Calculated properties

SiHCl$_{3}$(ads) → SiHCl$_{2}$(ads) + Cl(ads) on MoSi$_{2}$(112) (tetragonal, Si termination, F precoverage 14.5 nm⁻²), lateral cell area: 1.24 nm² / harmonic transition-state theory on rev-vdW-DF2 (remark: this method missed its lab check on clean surfaces' barriers; the surface itself rearranges; the layer rearranges into a higher form than its reference, and a lower one may exist; an adsorbed state may be short-lived; the layer has a lower arrangement that the search missed; may include a further rebuilding of the surface) / log10 of the reverse reaction rate per site in s⁻¹ at unit coverages and 300 °C -8.7
indium gallium zinc oxide, O PKA, layered, Ga/Zn-ordered structure, axes b < a < c, bonded to 3 In and 1 Zn, 182-atom cell at 0 K, kicked along [-0.12 -1 0.98], 48° from pointing at a bonded neighbour, on a line that passes 0.6 Å from the Ga atom 4.5 Å ahead, one trajectory after a recoil of 15.7 eV / RPBE on r2SCAN geometries (remark: not checked against measurements; may be off, as a trajectory didn't conserve energy well) / max. PE over trajectory frames (perfect lattice taken as zero) 11.36 eV
complex of WOCl$_{3}$ with GeH$_{3}$Cl produced in the gas-phase abstraction reaction between WOCl$_{4}$ and GeH$_{3}$, S = 1/2 / ωB97M-V//ωB97X-D3(BJ) (remark: not checked against measurements; strong spin-orbit coupling is left out) / enthalpy change from the free reactants at 298 K -187.9 kJ/mol
the reaction Ir(hfac)(CO)2(g) + 5/2 CH3OH(g) → Ir(s) + 5/2 CHCF(g) + 2 CO2(g) + 5/2 HCHO(g) + 7/2 HF(g), hfac: hexafluoroacetylacetonate / CCSD(T) with measured sublimation enthalpies / ΔH$_{r}$ at 298 K 6.82 eV
dimerized Si$_{0.5}$Ge$_{0.5}$(100)-(2×1) with all dimer atoms singly capped by chlorine, etch step (*Ge)(*Si)GeCl2 + HCl(g) → (*Ge)GeCl3 + *SiH (HCl breaking the Ge-Si back bond; once the site has reacted with 1 HCl), Ge site (starting bonds Cl 2.17, Cl 2.18, Si 2.41, Ge 2.45 Å) whose 2.41 Å bond is broken, cell area 1.22 nm² / r2SCAN+rVV10 (remark: includes the strain of a crowded layer; one random arrangement of the alloy) / change in zero-point energy from the adsorbed reactant to the transition state -0.08 eV / change in zero-point energy from the separated reactants to the transition state -0.05 eV / ZPE correction to the reactant adsorption energy 0.03 eV / ΔE$_{ZPE}$ for forming the product from the separated reactants 0.07 eV
clean (111) surface of bixbyite Sc$_{2}$O$_{3}$, reaction Sc(Me2amd)2* + H(Me2amd)(g) → Sc(Me2amd)3* + H* (on O) (Me2amd = N,N'-dimethylacetamidinate) at a top Sc atom (originally bonded to 5 O), A = 1.67 nm² per surface cell / r2SCAN+rVV10 (remark: not checked against measurements; a state may be metastable) / reaction energy of the ligand's uptake -0.18 eV
elementary step NH$_{3}$* + O* ⟶ NH$_{2}$* + OH* on O-precovered Rh(111) at 11.9 O per nm², lateral cell area: 1.01 nm² / harmonic transition-state theory on r2SCAN+rVV10//rev-vdW-DF2 (remark: the same calculation in rev-vdW-DF2 missed its lab check on clean surfaces' barriers; the slab's lower magnetic state isn't used) / log₁₀(k$_{1}$/s⁻¹), forward step, per site with θ = 1 for each adsorbed reactant, T = 200 °C -4.3 / log₁₀(k$_{1}$/s⁻¹), forward step, per site with θ = 1 for each adsorbed reactant, T = 300 °C -1.4 / log₁₀(k$_{1}$/s⁻¹), forward step, per site with θ = 1 for each adsorbed reactant, T = 400 °C 0.7 / log10 of the reverse reaction rate per site in s⁻¹ at unit coverages and 300 °C 7.7
monoclinic hafnium(IV) oxide, $\mathrm{Y_{Hf}}$–$\mathrm{Nb_{Hf}}$, energetically preferred configuration in each charge state / DD-r2SCAN (remark: not checked against measurements) / algebraically smallest eigenvalue of P$_{ij}$, the elastic dipole tensor, in the 0 charge state (positive if the crystal expands) 2.0 eV / median of the three elastic dipole tensor eigenvalues for the defect with charge 0 (positive when the crystal tends to expand) 3.9 eV / elastic dipole tensor, max. principal value (q = 0, > 0 for expansion) 7.3 eV